{"compound": "RbNaAsH", "space_group": "P3m1", "method": "r2SCAN+rVV10 shifted to the HSE06 gap", "long-wavelength refractive index": 2.16, "ion-clamped dielectric constant": 4.68, "refractive index at a wavelength of 589 nm": 2.48, "Δn(λ → ∞)": 0.105, "optical birefringence at 589 nm": 0.316, "optical absorption edge at 1 μm⁻¹ (direct transitions only) [eV]": 1.83}
{"compound": "AgBr6SrY", "space_group": "P-31c", "method": "r2SCAN+rVV10 shifted to the HSE06 gap", "long-wavelength refractive index": 1.85, "ion-clamped dielectric constant": 3.43, "refractive index at a wavelength of 589 nm": 1.89, "Δn(λ → ∞)": 0.011, "optical birefringence at 589 nm": 0.012, "Abbe coefficient": 30}
{"compound": "Cl12Cs4PbSn3", "space_group": "Im-3m", "method": "r2SCAN+rVV10 shifted to the HSE06 gap", "long-wavelength refractive index": 2.14, "ion-clamped dielectric constant": 4.59, "refractive index at a wavelength of 589 nm": 2.36, "optical absorption edge at 1 μm⁻¹ (direct transitions only) [eV]": 1.50, "calculated E_onset − Eg [eV]": 0.02, "optical absorption edge at 10 μm⁻¹ (direct transitions only) [eV]": 2.52}
{"compound": "Rb4InBr5", "space_group": "I4", "method": "r2SCAN+rVV10 shifted to the HSE06 gap", "long-wavelength refractive index": 1.75, "ion-clamped dielectric constant": 3.08, "refractive index at a wavelength of 589 nm": 1.81, "Δn(λ → ∞)": 0.025, "optical birefringence at 589 nm": 0.041, "Abbe coefficient": 17}
{"compound": "BeO3Se", "space_group": "Pbca", "method": "r2SCAN shifted to the HSE06 gap", "long-wavelength refractive index": 1.79, "ion-clamped dielectric constant": 3.19, "refractive index at a wavelength of 589 nm": 1.81, "Δn(λ → ∞)": 0.139, "optical birefringence at 589 nm": 0.148, "Abbe coefficient": 46}
{"compound": "S3Sb2", "space_group": "P21/m", "method": "r2SCAN+rVV10 shifted to the HSE06 gap", "long-wavelength refractive index": 3.68, "ion-clamped dielectric constant": 13.5, "refractive index at a wavelength of 589 nm": 5.22, "Δn(λ → ∞)": 1.142, "optical birefringence at 589 nm": 3.222, "optical absorption edge at 1 μm⁻¹ (direct transitions only) [eV]": 1.55, "experiment": "S3Sb2 (Pnma): refractive index = 3.308 (at 1550 nm, crystalline state, ellipsometry), electronic permittivity = 9.5 (along c, 320 K, infrared reflectance); S3Sb2 (stibnite, Pnma): size of the birefringence = 0.37 (single crystal, at 431 nm, difference of two measured principal indices)"}
{"compound": "Ca3PZn", "space_group": "Pnma", "method": "r2SCAN+rVV10 shifted to the HSE06 gap", "long-wavelength refractive index": 5.86, "ion-clamped dielectric constant": 34.3, "refractive index at a wavelength of 589 nm": 1.81, "Δn(λ → ∞)": 2.508, "optical birefringence at 589 nm": 1.222, "optical absorption edge at 1 μm⁻¹ (direct transitions only) [eV]": 0.30}
{"compound": "BaCa2MnSe4", "space_group": "Cmcm", "method": "r2SCAN+rVV10 shifted to the HSE06 gap", "long-wavelength refractive index": 2.29, "ion-clamped dielectric constant": 5.26, "refractive index at a wavelength of 589 nm": 2.42, "Δn(λ → ∞)": 0.025, "optical birefringence at 589 nm": 0.025, "optical absorption edge at 1 μm⁻¹ (direct transitions only) [eV]": 3.21}
{"compound": "C8H16Br4S2Te", "space_group": "P21/c", "method": "r2SCAN+rVV10 shifted to the HSE06 gap", "long-wavelength refractive index": 2.16, "ion-clamped dielectric constant": 4.68, "refractive index at a wavelength of 589 nm": 2.42, "Δn(λ → ∞)": 0.028, "optical birefringence at 589 nm": 0.178, "optical absorption edge at 1 μm⁻¹ (direct transitions only) [eV]": 2.64}
{"compound": "Bi2Pb4S7", "space_group": "R-3m", "method": "r2SCAN shifted to the HSE06 gap+SOC", "long-wavelength refractive index": 4.20, "ion-clamped dielectric constant": 17.6, "refractive index at a wavelength of 589 nm": 4.50, "Δn(λ → ∞)": 0.197, "optical birefringence at 589 nm": 0.121, "optical absorption edge at 1 μm⁻¹ (direct transitions only) [eV]": 0.54}
{"compound": "F9MnTl3Zn2", "space_group": "P-3m1", "method": "r2SCAN+U shifted to the HSE06 gap", "long-wavelength refractive index": 1.80, "ion-clamped dielectric constant": 3.22, "refractive index at a wavelength of 589 nm": 1.83, "Δn(λ → ∞)": 0.000, "optical birefringence at 589 nm": 0.000, "Abbe coefficient": 37}
{"compound": "K2TiP2", "space_group": "Ibam", "method": "r2SCAN+rVV10 shifted to the HSE06 gap", "long-wavelength refractive index": 2.69, "ion-clamped dielectric constant": 7.26, "refractive index at a wavelength of 589 nm": 2.44, "Δn(λ → ∞)": 1.084, "optical birefringence at 589 nm": 1.104, "optical absorption edge at 1 μm⁻¹ (direct transitions only) [eV]": 1.23}
{"compound": "double perovskite Ba2MoNiO6", "method": "r2SCAN+U shifted to the HSE06 gap", "long-wavelength refractive index": 2.28, "ion-clamped dielectric constant": 5.20, "refractive index at a wavelength of 589 nm": 2.38, "Abbe coefficient": 17, "optical absorption edge at 1 μm⁻¹ (direct transitions only) [eV]": 3.88, "calculated E_onset − Eg [eV]": 0.23}
{"compound": "BaCoO5Ru", "space_group": "P-1", "method": "r2SCAN+U shifted to the HSE06 gap", "long-wavelength refractive index": 2.64, "ion-clamped dielectric constant": 6.99, "refractive index at a wavelength of 589 nm": 3.12, "Δn(λ → ∞)": 0.188, "optical birefringence at 589 nm": 0.468, "optical absorption edge at 1 μm⁻¹ (direct transitions only) [eV]": 2.18}
{"compound": "HfO3Pu", "space_group": "Pnma", "method": "r2SCAN shifted to the HSE06 gap", "long-wavelength refractive index": 2.89, "ion-clamped dielectric constant": 8.34, "refractive index at a wavelength of 589 nm": 2.87, "Δn(λ → ∞)": 0.091, "optical birefringence at 589 nm": 0.235, "optical absorption edge at 1 μm⁻¹ (direct transitions only) [eV]": 1.34}
{"compound": "Cs4S4V", "space_group": "P42/nmc", "method": "r2SCAN+rVV10 shifted to the HSE06 gap", "long-wavelength refractive index": 1.94, "ion-clamped dielectric constant": 3.76, "refractive index at a wavelength of 589 nm": 2.06, "Δn(λ → ∞)": 0.015, "optical birefringence at 589 nm": 0.121, "optical absorption edge at 1 μm⁻¹ (direct transitions only) [eV]": 2.06}
{"compound": "Ag2C2O6Zn", "space_group": "C2/m", "method": "r2SCAN shifted to the HSE06 gap", "long-wavelength refractive index": 1.83, "ion-clamped dielectric constant": 3.36, "refractive index at a wavelength of 589 nm": 1.86, "Δn(λ → ∞)": 0.194, "optical birefringence at 589 nm": 0.209, "Abbe coefficient": 41}
{"compound": "H2KRb", "space_group": "R-3m", "method": "r2SCAN shifted to the HSE06 gap", "long-wavelength refractive index": 1.59, "ion-clamped dielectric constant": 2.54, "refractive index at a wavelength of 589 nm": 1.64, "Δn(λ → ∞)": 0.001, "optical birefringence at 589 nm": 0.001, "Abbe coefficient": 17}
{"compound": "SnMoF6", "space_group": "C2/m", "method": "r2SCAN+U shifted to the HSE06 gap", "long-wavelength refractive index": 1.65, "ion-clamped dielectric constant": 2.74, "refractive index at a wavelength of 589 nm": 1.70, "Δn(λ → ∞)": 0.030, "optical birefringence at 589 nm": 0.051, "optical absorption edge at 1 μm⁻¹ (direct transitions only) [eV]": 4.54}
{"compound": "F6HgKPd", "space_group": "C2", "method": "r2SCAN shifted to the HSE06 gap", "long-wavelength refractive index": 1.59, "ion-clamped dielectric constant": 2.52, "refractive index at a wavelength of 589 nm": 1.62, "Δn(λ → ∞)": 0.102, "optical birefringence at 589 nm": 0.114, "Abbe coefficient": 27}
{"compound": "AgCs2F6Hg", "space_group": "I4/mmm", "method": "r2SCAN shifted to the HSE06 gap", "long-wavelength refractive index": 1.81, "ion-clamped dielectric constant": 3.28, "refractive index at a wavelength of 589 nm": 2.07, "Δn(λ → ∞)": 0.169, "optical birefringence at 589 nm": 0.374, "optical absorption edge at 1 μm⁻¹ (direct transitions only) [eV]": 2.30}
{"compound": "Br5Rb4Tl", "space_group": "I4/m", "method": "r2SCAN shifted to the HSE06 gap+SOC", "long-wavelength refractive index": 1.73, "ion-clamped dielectric constant": 2.98, "refractive index at a wavelength of 589 nm": 1.77, "Δn(λ → ∞)": 0.013, "optical birefringence at 589 nm": 0.022, "Abbe coefficient": 22}
{"compound": "BaO4Ru", "space_group": "P21/c", "method": "r2SCAN shifted to the HSE06 gap", "long-wavelength refractive index": 2.05, "ion-clamped dielectric constant": 4.21, "refractive index at a wavelength of 589 nm": 2.17, "Δn(λ → ∞)": 0.128, "optical birefringence at 589 nm": 0.180, "optical absorption edge at 1 μm⁻¹ (direct transitions only) [eV]": 2.53}
{"compound": "BaMgS3Sr", "space_group": "Pnma", "method": "r2SCAN+rVV10 shifted to the HSE06 gap", "long-wavelength refractive index": 2.12, "ion-clamped dielectric constant": 4.49, "refractive index at a wavelength of 589 nm": 2.20, "Δn(λ → ∞)": 0.015, "optical birefringence at 589 nm": 0.018, "Abbe coefficient": 20}